Calculated properties

## Cs2PoBrCl5 (I4mm, No. 107), (100) biaxial strain, ε = +2%
PET-MAD-S 1.6 (machine-learned potential) results
energy relative to the unstrained structure: 1.875 meV/atom
average in-plane stress (tensile positive): 0.432 GPa

## CdZn4SeTe4 (R3m, No. 160), (10-10) biaxial strain, ε = +1.2%
PET-MAD-S 1.6 (machine-learned potential) results
energy relative to the unstrained structure: 2.176 meV/atom
average in-plane stress (tensile positive): 1.010 GPa

## NaLiRaSnSe4 (I-4, No. 82), +2.4% [001] uniaxial strain
r²SCAN+D3(BJ)+SOC results
energy relative to the unstrained structure: 1.574 meV/atom
axial stress under uniaxial loading (tensile positive): 0.710 GPa

## AlBN2 (P-4m2), -4.5% uniaxial strain along [100]
r2SCAN results
energy relative to the unstrained structure: 31.62 meV/atom
axial stress under uniaxial loading (tensile positive): -28.81 GPa

## FeCd2Ag (P4/mmm, No. 123), (001) biaxial strain, ε = +2%
HSE12s results
remark: doubtful
energy relative to the unstrained structure: 4.058 meV/atom
average in-plane stress (tensile positive): 1.468 GPa

## β-Y2Si2O7 (C2/m), +1.5% biaxial strain in the (100) plane
PBEsol results
energy relative to the unstrained structure: 3.413 meV/atom
average in-plane stress (tensile positive): 2.820 GPa

## In2BiSbSe4 (P2/m, No. 10), (001) biaxial strain, ε = +1.6%
vdW-DF2 results
energy relative to the unstrained structure: 2.781 meV/atom
average in-plane stress (tensile positive): 0.846 GPa

## ordered Sn0.25Si0.75 (Pmmn, No. 59), -4.5% [010] uniaxial strain, lateral dimensions fixed
PET-OMat-S (machine-learned potential) results
energy relative to the unstrained structure: 22.42 meV/atom
axial stress under uniaxial loading (tensile positive): -6.849 GPa

## RuGa2 (Fddd, No. 70), (001) biaxial strain, ε = +1.5%
WC results
energy relative to the unstrained structure: 5.543 meV/atom
average in-plane stress (tensile positive): 4.102 GPa

## rhombohedral KNbO3 (R3m), +0.5% biaxial strain in the (10-10) plane
PBEsol results
energy relative to the unstrained structure: 0.229 meV/atom
average in-plane stress (tensile positive): 0.920 GPa

## Zn3SSeTe (Cm, No. 8), [001]–[010] shear strain: +1.12%
PBEsol results
energy relative to the unstrained structure: 0.349 meV/atom
shear component of the stress tensor: 0.435 GPa

## InGa6P5As2 (R3m, No. 160), -1.5% [11-20] uniaxial strain
PET-OMat-S (machine-learned potential) results
energy relative to the unstrained structure: 1.756 meV/atom
axial stress under uniaxial loading (tensile positive): -1.659 GPa

## chalcopyrite AgGaTe2, (110) biaxial strain, ε = +1.5%
PBEsol results
energy relative to the unstrained structure: 3.374 meV/atom
average in-plane stress (tensile positive): 1.199 GPa

## Ca3Sb2S4Te2 (R-3m, No. 166), (0001) biaxial strain, ε = +1.5%
rVV10 results
energy relative to the unstrained structure: 3.390 meV/atom
average in-plane stress (tensile positive): 1.319 GPa

## MgGa2GeN4 (I-42m, No. 121), -1% [001] uniaxial strain
PBEsol results
energy relative to the unstrained structure: 0.451 meV/atom
axial stress under uniaxial loading (tensile positive): -1.172 GPa

## wolframite InTaO4 (P2/c, No. 13), [100]–[010] shear strain: +6.75%
MACE-MPA-0 (machine-learned potential) results
energy relative to the unstrained structure: 9.718 meV/atom
shear component of the stress tensor: 3.808 GPa